{"formula": "tetragonal Sr3Hf2SnO9", "sg": "P4/mmm", "xc": "HSE06@PBE", "calculated energy band gap [eV]": 4.7}
{"formula": "cubic Cs2HgS", "sg": "Fm-3m", "xc": "PBEsol", "calculated energy band gap [eV]": 1.7}
{"formula": "VNb3S4Se4", "sg": "P-3m1", "case": "-2% biaxial strain in the (0001) plane", "xc": "PBE+D3(BJ)", "calculated energy band gap [eV]": 0.0}
{"formula": "monoclinic BaSrHfZrO6", "sg": "P2/m", "case": "at p = 8 GPa", "xc": "HSE06@PBE", "calculated energy band gap [eV]": 5.2}